Ca₅MnP₄(010) surface in #8, film 8.1 angstroms in thickness by DFT (r2SCAN) (remark: not the ground state) => electron affinity 3.0 eV
CsPSSe2 in Immm, (110) surface, 5.7 Å film by DFT (LDA) => electron affinity 3.3 eV
HgTeCl in #2, two-dimensional crystal, 3-layer stack by r²SCAN+D3(BJ) => electron affinity 4.4 eV
Cd₃ZnSe₃Te(010) surface in #8, film 6.4 angstroms in thickness by r²SCAN+rVV10 => electron affinity 3.8 eV
Cs2CuAuI6 in I4/mmm, (100) surface, 4.0 Å film by hybrid DFT (HSE06) => electron affinity 4.7 eV
strontium metasilicate(010) surface in #33, film 16.9 angstroms in thickness by DFT (r2SCAN) => electron affinity 1.2 eV
Al₂B₂N₃As(010) surface in #8, film 6.6 angstroms in thickness by DFT (PBEsol) => electron affinity 3.6 eV
YAgSe₂(112̄0) surface in #164, film 8.0 angstroms in thickness by HISS => electron affinity 3.4 eV
W₂Mo₃S₄Se₆ in #8, two-dimensional crystal, 1 ML by rVV10 => electron affinity 4.1 eV
FrLuSe2, (11-20) film, about 8 Å thick (on the ordered crystal's own axes), with Rb for the outermost Fr by HSEsol => electron affinity 2.2 eV
IrNiO₄(001) surface in #13, film 7.5 angstroms in thickness by hybrid DFT (HSE06) (remark: doubtful) => electron affinity 6.0 eV
scandium sesquitelluride(112̄0) surface in #148, film 10.6 angstroms in thickness by hybrid DFT (HSE06) => electron affinity 4.7 eV
Sn₅S₆(110) surface in #12, film 11.8 angstroms in thickness by SOGGA (remark: doubtful: the cells may differ in a second way, such as a distortion that only some of them made, so their differences needn't come from the stated change) => electron affinity 4.3 eV
KAuS3 in C2/c, (001) surface, 10.3 Å film by HISS => electron affinity 2.4 eV
lunar caustic(001) surface in #18, film 15.3 angstroms in thickness by DFT (PBEsol) => electron affinity 4.4 eV
AgBiF₄(100) surface in #109, film 11.5 angstroms in thickness by HISS+SOC => electron affinity 3.5 eV
Pb₆S₅Te(110) surface in #10, film 3.7 angstroms in thickness by r²SCAN+rVV10 => electron affinity 3.5 eV
KCaSbI₆(112̄0) surface in #149, film 15.7 angstroms in thickness by DFT (PBEsol) => electron affinity 4.1 eV
orthorhombic BeSiN2 in Pna21, (010) surface, 11.5 Å film by HLE17 => electron affinity 3.6 eV
YAgOSe(112̄0) surface in #166, film 5.9 angstroms in thickness by hybrid DFT (HSE06) (remark: doubtful: the cells may differ in a second way, such as a distortion that only some of them made, so their differences needn't come from the stated change) => electron affinity 3.0 eV
TaGaOCl₄ in #5, two-dimensional crystal, 3-layer stack by TM => electron affinity 5.1 eV
ordered W₀.₅Mo₀.₅Te₂ in #35, two-dimensional crystal, 2-layer stack by r²SCAN+rVV10 => electron affinity 3.8 eV
CsAuH₃(100) surface in #139, film 12.5 angstroms in thickness by hybrid DFT (HSE06) => electron affinity 1.8 eV
scheelite-type lutetium lithium fluoride(101) surface, film 9.2 angstroms in thickness by DFT (r2SCAN) => electron affinity 1.3 eV